Calculated properties

Formula, Case, Method, Remark, Result
"Ru (0001), bare", "reaction [C7H5O]* + Ru(tmm)(CO)3 → [C7H5O]Ru(tmm)(CO)2* + CO (Ru(tmm)(CO)3 = tricarbonyl(trimethylenemethane)ruthenium) at a full inhibitor layer of benzaldehyde (bound by benzaldehyde → C7H5O* + ½ H2; 2.5 per nm²), A = 1.57 nm², P = 10 Pa", transition-state theory on rev-vdW-DF2//r2SCAN+rVV10, not checked against measurements; an unconfirmed saddle; with estimated vibrations, "Arrhenius activation energy of the reaction from the adsorbed state at 250 °C 1.68 eV; log10 k_fwd (k_fwd in s⁻¹, adsorbed reactant) at 250 °C -3.8; log10 of the rate constant of the reverse reaction in s⁻¹ at 250 °C 8.1; base-10 logarithm of the reactive sticking coefficient, 250 °C -16.5"
amorphous Al2O3 with 7.2 OH per nm², "reaction [C4H9O3P]H* + HfCl4 → [C4H9O3P]HfCl3* + HCl at a full inhibitor layer of butylphosphonic acid (bound by BuPO3H2 + OH* → PC4H10O3* + H2O; 5.4 per nm²), 1.11 nm² cell, gas at 10 Pa", transition-state theory on r2SCAN+rVV10, "not checked against measurements; from a constrained structure, not a true saddle; one patch of a glass that a learned potential made; the reference layer relaxed to a lower form; the slab has a lower form; the top may be a constrained point on the way into the layer; with estimated vibrations", "Arrhenius activation energy of the reaction from the adsorbed state at 250 °C 0.81 eV; log₁₀ of the Arrhenius prefactor for the surface reaction starting from the adsorbed state, in s⁻¹, at 250 °C 12.5; log10 k_fwd (k_fwd in s⁻¹, adsorbed reactant) at 250 °C 4.7; base-10 logarithm of the reactive sticking coefficient, 250 °C -8.9"
amorphous HfO₂ film surface with an areal OH density of 6.7/nm², "reaction O-H* + Hf(NMe2)4 → O-Hf(NMe2)3* + HNMe2 (Hf(NMe2)4 = tetrakis(dimethylamido)hafnium) at a full inhibitor layer of pivalic acid (bound by tBuCOOH + OH* → C5H9O2* + H2O; 3.3 per nm²), A = 1.19 nm², P = 10 Pa", transition-state theory on ωB97M-V//r2SCAN+rVV10, "not checked against measurements; a surface atom is drawn up, over an unknown barrier; an unconfirmed saddle; one patch of a glass that a learned potential made; with estimated vibrations", "Arrhenius activation energy of the reaction from the adsorbed state at 250 °C 2.62 eV; log10 k_fwd (k_fwd in s⁻¹, adsorbed reactant) at 250 °C -15.4; log10 of the rate constant of the reverse reaction in s⁻¹ at 250 °C 5.8; base-10 logarithm of the reactive sticking coefficient, 250 °C -28.6"
amorphous SiO₂ film surface with an areal OH density of 4.1/nm², "reaction O-H* + SiH3Cl → O-SiH3* + HCl, A = 1.45 nm², P = 10 Pa", transition-state theory on ωB97M-V//r2SCAN+rVV10, r2SCAN+rVV10 missed its lab check on sticking probabilities; one patch of a glass that a learned potential made; the adsorbed and transition states count from slightly different forms of the surface; the reference surface relaxed to a lower form; the slab has a lower form, "Arrhenius activation energy of the reaction from the adsorbed state at 250 °C 1.05 eV; log10 k_fwd (k_fwd in s⁻¹, adsorbed reactant) at 250 °C 1.2"
bare (100) face of TiN, "reaction Ru(tmm)(CO)3 → Ru(tmm)(CO)2* + CO* (Ru(tmm)(CO)3 = tricarbonyl(trimethylenemethane)ruthenium) at a full inhibitor layer of butanethiol (bound by BuSH → C4H9S* + ½ H2; 5.6 per nm²), less one molecule per cell,, A = 1.78 nm², P = 10 Pa", transition-state theory on optB88-vdW//r2SCAN+rVV10, "not checked against measurements; a structure isn't fully relaxed; an upper limit; from a constrained structure, not a true saddle; the inhibitors move aside, over an unknown barrier; the reference layer relaxed to a lower form; the true top may be higher; with estimated vibrations", "Arrhenius activation energy of the reaction from the adsorbed state at 250 °C 2.67 eV; log10 k_fwd (k_fwd in s⁻¹, adsorbed reactant) at 250 °C -14.4; base-10 logarithm of the reactive sticking coefficient, 250 °C -27.2"
a-Si₃N₄ with 4.3 NH₂/nm² and 4.3 NH/nm², "reaction N-H* + Hf(NEtMe)4 → N-Hf(NEtMe)3* + HNEtMe (Hf(NEtMe)4 = tetrakis(ethylmethylamido)hafnium) at a full inhibitor layer of acetic acid (bound by AcOH + NH2* → C2H3O2* + NH3; 4.3 per nm²), A = 1.16 nm², P = 10 Pa", transition-state theory on optB88-vdW//r2SCAN+rVV10, not checked against measurements; crowded by its periodic images; its edge-sharing tetrahedra may be unusually reactive; one patch of a glass that a learned potential made; the slab has a lower form; with estimated vibrations, "Arrhenius activation energy of the reaction from the adsorbed state at 250 °C 2.03 eV; log10 k_fwd (k_fwd in s⁻¹, adsorbed reactant) at 250 °C -9.7"
amorphous WO3 with 4.1 OH per nm² (a model of tungsten's native oxide), "reaction O-H* + Ru(EtCp)(NC4H4) → O-Ru(EtCp)* + pyrrole (Ru(EtCp)(NC4H4) = (ethylcyclopentadienyl)(pyrrolyl)ruthenium), 1.46 nm² cell, gas at 10 Pa", transition-state theory on HSE06-D3(BJ)//r2SCAN+rVV10, r2SCAN+rVV10 missed its lab check on sticking probabilities; one patch of a glass that a learned potential made, "Arrhenius activation energy of the reaction from the adsorbed state at 250 °C 0.54 eV; log10 k_fwd (k_fwd in s⁻¹, adsorbed reactant) at 250 °C 8.0; log10 of the rate constant of the reverse reaction in s⁻¹ at 250 °C 11.8; base-10 logarithm of the reactive sticking coefficient, 250 °C 0.0"
"silicon (100) surface, 2×1 dimer reconstruction, with one chlorine atom on each dimer atom", "reaction Cl* + PH2(tBu) → PH(tBu)* + HCl (PH2(tBu) = (tert-butyl)phosphine), A = 1.18 nm², P = 10 Pa", transition-state theory on ωB97M-V//r2SCAN+rVV10, r2SCAN+rVV10 missed its lab check on sticking probabilities; a higher saddle may lie on the way; the saddle may be that of another motion, "Arrhenius activation energy of the reaction from the adsorbed state at 250 °C 1.20 eV; log10 k_fwd (k_fwd in s⁻¹, adsorbed reactant) at 250 °C -1.2; log10 of the rate constant of the reverse reaction in s⁻¹ at 250 °C 5.3; base-10 logarithm of the reactive sticking coefficient, 250 °C -15.0"
bare Cu(111), "reaction Ru(dmbd)(CO)3 → Ru(dmbd)(CO)2* + CO* (Ru(dmbd)(CO)3 = tricarbonyl(2,3-dimethylbutadiene)ruthenium) at a full inhibitor layer of butylphosphonic acid (bound by BuPO3H2 → PC4H10O3* + ½ H2; 5.4 per nm²), less one molecule per cell,, 1.48 nm² cell, gas at 10 Pa", transition-state theory on r2SCAN+rVV10, "not checked against measurements; a higher saddle may lie on the way; from a constrained structure, not a true saddle; the inhibitors move aside, over an unknown barrier; the reference layer relaxed to a lower form; the top may be a constrained point on the way into the layer; with estimated vibrations", "Arrhenius activation energy of the reaction from the adsorbed state at 250 °C 2.22 eV; log₁₀ of the Arrhenius prefactor for the surface reaction starting from the adsorbed state, in s⁻¹, at 250 °C 11.1; log10 k_fwd (k_fwd in s⁻¹, adsorbed reactant) at 250 °C -10.3; log10 of the rate constant of the reverse reaction in s⁻¹ at 250 °C 8.6; log10 of forward reaction events per site per second at 250 °C, disregarding the reverse reaction -20.9"
"Mo (110), bare", "reaction SiMe3(OMe) → C4H11OSi* + H* (by C-H scission; SiMe3(OMe) = methoxytrimethylsilane), A = 1.12 nm², P = 10 Pa", transition-state theory on optB88-vdW//r2SCAN+rVV10, r2SCAN+rVV10 missed its lab check on sticking probabilities; with estimated vibrations, "Arrhenius activation energy of the reaction from the adsorbed state at 250 °C 0.35 eV; log10 k_fwd (k_fwd in s⁻¹, adsorbed reactant) at 250 °C 9.4; log10 of the rate constant of the reverse reaction in s⁻¹ at 250 °C 1.3; base-10 logarithm of the reactive sticking coefficient, 250 °C -0.5"
amorphous TiO₂ film surface with an areal OH density of 4.1/nm², "reaction O-H* + RuCp2 → O-Ru(C5H5)* + CpH (RuCp2 = bis(cyclopentadienyl)ruthenium), A = 1.46 nm², P = 10 Pa", transition-state theory on r2SCAN+rVV10, this method missed its lab check on sticking probabilities; one patch of a glass that a learned potential made, "Arrhenius activation energy of the reaction from the adsorbed state at 250 °C 1.57 eV; log₁₀ of the Arrhenius prefactor for the surface reaction starting from the adsorbed state, in s⁻¹, at 250 °C 11.6; log10 k_fwd (k_fwd in s⁻¹, adsorbed reactant) at 250 °C -3.5; log10 of the rate constant of the reverse reaction in s⁻¹ at 250 °C 12.4; base-10 logarithm of the reactive sticking coefficient, 250 °C -10.9"
bare W(110), "reaction Mo(CO)6 → Mo(CO)6* (between the inhibitors) at a full inhibitor layer of bis(dimethylamino)dimethylsilane (bound by SiMe2(NMe2)2 → SiC4H12N* + C2H6N*; 1.3 per nm²), 1.48 nm² cell, gas at 10 Pa", transition-state theory on rev-vdW-DF2//r2SCAN+rVV10, "not checked against measurements; from a constrained structure, not a true saddle; the inhibitors move aside, over an unknown barrier; the top may be a constrained point on the way into the layer; with estimated vibrations", "Arrhenius activation energy of the reaction from the adsorbed state at 250 °C 0.38 eV; log10 k_fwd (k_fwd in s⁻¹, adsorbed reactant) at 250 °C 6.7; log10 of the rate constant of the reverse reaction in s⁻¹ at 250 °C -13.6; base-10 logarithm of the reactive sticking coefficient, 250 °C -7.4"